DFT results

CoAl in Pm-3m, in shear on (123) along [11-1], other stresses relaxed by r2SCAN meta-GGA (remark: run without spin, though a magnetic state lies lower at the highest stress) → E$_{strain}$ at shear strain γ = 1.4% 0.9 meV atom⁻¹, E$_{strain}$ at shear strain γ = 3.5% 5.5 meV atom⁻¹, E$_{strain}$ at shear strain γ = 7% 22.1 meV atom⁻¹, E$_{strain}$ at shear strain γ = 10.5% 48.7 meV atom⁻¹, E$_{strain}$ at shear strain γ = 14% 84.0 meV atom⁻¹, E$_{strain}$ at shear strain γ = 17.5% 126.3 meV atom⁻¹
RuSi in Pm$\bar{3}$m, pure shear stress on the (112) plane in the [11$\bar{1}$] direction by r2SCAN meta-GGA → E$_{strain}$ at shear strain γ = 1.4% 1.0 meV atom⁻¹, E$_{strain}$ at shear strain γ = 3.5% 6.1 meV atom⁻¹, E$_{strain}$ at shear strain γ = 7% 24.9 meV atom⁻¹, E$_{strain}$ at shear strain γ = 10.5% 55.5 meV atom⁻¹
AlAs in F-43m, in tension along [211], other stresses relaxed by r2SCAN meta-GGA → strain energy at 15% tensile strain 164.2 meV atom⁻¹, strain energy at 17.5% tensile strain 214.3 meV atom⁻¹, strain energy at 20% tensile strain 266.4 meV atom⁻¹, strain energy at 22.5% tensile strain 317.7 meV atom⁻¹
AlTi in P4/mmm, L1_0 structure, uniaxial compression along [100], other stresses relaxed by r2SCAN meta-GGA (remark: run without spin, though a magnetic state lies lower at the highest stress) → energy increase ΔE over the unstrained state at 0.8% compressive strain 0.4 meV atom⁻¹, energy increase ΔE over the unstrained state at 2% compressive strain 2.5 meV atom⁻¹, energy increase ΔE over the unstrained state at 4% compressive strain 9.1 meV atom⁻¹, energy increase ΔE over the unstrained state at 6% compressive strain 19.7 meV atom⁻¹, energy increase ΔE over the unstrained state at 8% compressive strain 34.5 meV atom⁻¹, energy increase ΔE over the unstrained state at 10% compressive strain 53.4 meV atom⁻¹
Ru in Fm$\bar{3}$m, pure shear stress on the (110) plane in the [1$\bar{1}$0] direction by r2SCAN meta-GGA (remark: past the first instability in r2SCAN) → E$_{strain}$ at shear strain γ = 14% 112.2 meV atom⁻¹, E$_{strain}$ at shear strain γ = 17.5% 176.2 meV atom⁻¹, E$_{strain}$ at shear strain γ = 21% 252.2 meV atom⁻¹, E$_{strain}$ at shear strain γ = 24.5% 336.7 meV atom⁻¹, E$_{strain}$ at shear strain γ = 26.4% 384.5 meV atom⁻¹, E$_{strain}$ at shear strain γ = 28% 425.6 meV atom⁻¹
MoSi2 in P6222, C40 structure, in tension along [0001], other stresses relaxed by r2SCAN meta-GGA (remark: treated as a metal, though r2SCAN gives it a small gap) → strain energy at 1% tensile strain 1.6 meV atom⁻¹, strain energy at 2.5% tensile strain 9.3 meV atom⁻¹, strain energy at 5% tensile strain 34.4 meV atom⁻¹, strain energy at 7.5% tensile strain 71.8 meV atom⁻¹, strain energy at 10% tensile strain 118.6 meV atom⁻¹, strain energy at 12.5% tensile strain 172.2 meV atom⁻¹
Mo in Im$\bar{3}$m, ordered alloy formed by replacing 1 out of every 16 Mo atoms with Y, Mo$_{15}$Y (Pm-3m), neutral cell, [100] uniaxial tension with lateral and shear stresses relaxed by r2SCAN meta-GGA → strain energy at 15% tensile strain 258.4 meV atom⁻¹, strain energy at 17.5% tensile strain 314.4 meV atom⁻¹